With harmonic transition-state theory on r2SCAN+rVV10//rev-vdW-DF2, we obtain for the dissociation of adsorbed SiHF$_2$ into adsorbed SiF$_2$ and adsorbed H on the Si-terminated (021) surface of C49-TiSi$_2$ (indexed with a < c < b) (remark: the same calculation in rev-vdW-DF2 missed its lab check on barriers; the barrier may be too low, as DFT didn't follow the whole path) a decadic logarithm of the forward rate coefficient in s⁻¹ at 200 °C of 7.3, a decadic logarithm of the forward rate coefficient in s⁻¹ at 300 °C of 8.3, a decadic logarithm of the forward rate coefficient in s⁻¹ at 400 °C of 9.0 and a base-10 logarithm of the per-site reverse rate constant in s⁻¹ at 300 °C and unit coverages of 4.7.